DFT results

With r2SCAN+rVV10 with HSE06 band edges, we obtain for the rhombohedral ScAlCO(01-12)/orthorhombic InI(010) interface a valence band discontinuity ΔE_v (positive if higher in ScAlCO) of 0.517 eV and a conduction band discontinuity ΔE_c (positive if higher in ScAlCO) of 0.269 eV.
Calculations on the tetragonal LuPO4(100)/orthorhombic GeS(100) interface with r2SCAN+rVV10 with HSE06 band edges yield a valence band discontinuity ΔE_v (positive if higher in LuPO4) of -3.80 eV and a conduction band discontinuity ΔE_c (positive if higher in LuPO4) of 2.80 eV.
Calculations on the cubic GaN(100)/tetragonal MgTa2O6(100) interface, fit 2 with r2SCAN+rVV10 with HSE06 band edges yield a valence band discontinuity ΔE_v (positive if higher in GaN) of 0.789 eV and a conduction band discontinuity ΔE_c (positive if higher in GaN) of -0.650 eV.
With r2SCAN+rVV10 with HSE06 band edges, we obtain for Pnma Ca2Si(100) on I4/mmm Ba2SnO4(001) a valence band discontinuity ΔE_v (positive if higher in Ca2Si) of 4.18 eV and a conduction band discontinuity ΔE_c (positive if higher in Ca2Si) of 0.432 eV.
With r2SCAN+rVV10 with HSE06 band edges, we obtain for the cubic ScF3(110)/cubic GaAs(110) interface a valence band discontinuity ΔE_v (positive if higher in ScF3) of -6.17 eV and a conduction band discontinuity ΔE_c (positive if higher in ScF3) of 1.32 eV.
With r2SCAN+rVV10 with HSE06 band edges, we obtain for the trigonal CaMg2Sb2(0001)/cubic Li2Se(110) interface, fit 3 a valence band discontinuity ΔE_v (positive if higher in CaMg2Sb2) of 1.59 eV and a conduction band discontinuity ΔE_c (positive if higher in CaMg2Sb2) of -0.913 eV.
With r2SCAN+rVV10 with HSE06 band edges, we obtain for the orthorhombic Ba2ZnBi2(010)/rhombohedral MgPdF6(01-12) interface a valence band discontinuity ΔE_v (positive if higher in Ba2ZnBi2) of 4.00 eV and a conduction band discontinuity ΔE_c (positive if higher in Ba2ZnBi2) of -0.204 eV.
Calculations on the SiO2(100) [P41212]/cubic ZnSe(110) interface with r2SCAN+rVV10 with HSE06 band edges yield a valence band discontinuity ΔE_v (positive if higher in SiO2) of -2.35 eV and a conduction band discontinuity ΔE_c (positive if higher in SiO2) of 2.86 eV.
Calculations on the tetragonal CdZnTe2(112) [zincblende (110)]/tetragonal ZrSiO4(110) interface with r2SCAN+rVV10 with HSE06 band edges yield a valence band discontinuity ΔE_v (positive if higher in CdZnTe2) of 3.87 eV and a conduction band discontinuity ΔE_c (positive if higher in CdZnTe2) of -1.09 eV.
With r2SCAN+rVV10 with HSE06 band edges, we obtain for the orthorhombic ZnSiN2(010)/orthorhombic MgSiN2(010) interface a valence band discontinuity ΔE_v (positive if higher in ZnSiN2) of 0.233 eV and a conduction band discontinuity ΔE_c (positive if higher in ZnSiN2) of -0.476 eV.
With r2SCAN+rVV10 with HSE06 band edges, we obtain for Fm-3m SrS(100) on P4/nmm BaHfN2(001) a valence band discontinuity ΔE_v (positive if higher in SrS) of -0.695 eV and a conduction band discontinuity ΔE_c (positive if higher in SrS) of 0.579 eV.
Calculations on the orthorhombic ZnCl2(010)/tetragonal MgF2(110) interface with r2SCAN+rVV10 with HSE06 band edges yield a valence band discontinuity ΔE_v (positive if higher in ZnCl2) of 2.71 eV and a conduction band discontinuity ΔE_c (positive if higher in ZnCl2) of -1.35 eV.
With r2SCAN+rVV10 with HSE06 band edges, we obtain for the trigonal SiO2(01-11)/tetragonal CuAlTe2(110) interface a valence band discontinuity ΔE_v (positive if higher in SiO2) of -3.47 eV and a conduction band discontinuity ΔE_c (positive if higher in SiO2) of 2.29 eV.
With r2SCAN+rVV10 with HSE06 band edges, we obtain for the cubic KMgH3(110)/tetragonal CuGaSe2(110) interface a valence band discontinuity ΔE_v (positive if higher in KMgH3) of -2.17 eV and a conduction band discontinuity ΔE_c (positive if higher in KMgH3) of 0.0798 eV.
Calculations on the tetragonal AgAlTe2(101)/hexagonal SrAgP(0001) interface with r2SCAN+rVV10 with HSE06 band edges yield a valence band discontinuity ΔE_v (positive if higher in AgAlTe2) of -1.97 eV and a conduction band discontinuity ΔE_c (positive if higher in AgAlTe2) of -0.954 eV.
Calculations on the cubic K2PtCl6(110)/cubic BaSnO3(110) interface with r2SCAN+rVV10 with HSE06 band edges yield a valence band discontinuity ΔE_v (positive if higher in K2PtCl6) of -0.658 eV and a conduction band discontinuity ΔE_c (positive if higher in K2PtCl6) of -0.318 eV.
Calculations on the cubic SrZrO3(100)/cubic CsF(100) interface with r2SCAN+rVV10 with HSE06 band edges yield a valence band discontinuity ΔE_v (positive if higher in SrZrO3) of 2.43 eV and a conduction band discontinuity ΔE_c (positive if higher in SrZrO3) of -0.0676 eV.
With r2SCAN+rVV10 with HSE06 band edges, we obtain for the cubic CeO2(111)/orthorhombic Ag3AsS4(010) interface a valence band discontinuity ΔE_v (positive if higher in CeO2) of -1.68 eV and a conduction band discontinuity ΔE_c (positive if higher in CeO2) of 0.212 eV.
Calculations on P31c Ge3N4(10-10) on F-43m CdS(110) with r2SCAN+rVV10 with HSE06 band edges yield a valence band discontinuity ΔE_v (positive if higher in Ge3N4) of -0.140 eV and a conduction band discontinuity ΔE_c (positive if higher in Ge3N4) of 1.57 eV.
With r2SCAN+rVV10 with HSE06 band edges, we obtain for P63/mmc GaSe(0001) on Fm-3m CeO2(111) a valence band discontinuity ΔE_v (positive if higher in GaSe) of 1.33 eV and a conduction band discontinuity ΔE_c (positive if higher in GaSe) of -0.352 eV.
Calculations on the orthorhombic Ca2Si(100)/tetragonal HfSiO4(110) interface with r2SCAN+rVV10 with HSE06 band edges yield a valence band discontinuity ΔE_v (positive if higher in Ca2Si) of 5.90 eV and a conduction band discontinuity ΔE_c (positive if higher in Ca2Si) of -0.715 eV.
With r2SCAN+rVV10 with HSE06 band edges, we obtain for the orthorhombic Sb2S3(101)/cubic Si(110) interface, fit 3 a valence band discontinuity ΔE_v (positive if higher in Sb2S3) of -0.212 eV and a conduction band discontinuity ΔE_c (positive if higher in Sb2S3) of 0.457 eV.
With r2SCAN+rVV10 with HSE06 band edges, we obtain for the tetragonal CuInSe2(101)/rhombohedral Cr2O3(01-12) interface a valence band discontinuity ΔE_v (positive if higher in CuInSe2) of 1.71 eV and a conduction band discontinuity ΔE_c (positive if higher in CuInSe2) of -2.10 eV.
Calculations on Pnma Sr3GeO(100) on Ia-3 Ho2O3(110) with r2SCAN+rVV10 with HSE06 band edges (remark: 4f levels left out) yield a valence band discontinuity ΔE_v (positive if higher in Sr3GeO) of 4.16 eV and a conduction band discontinuity ΔE_c (positive if higher in Sr3GeO) of -0.719 eV.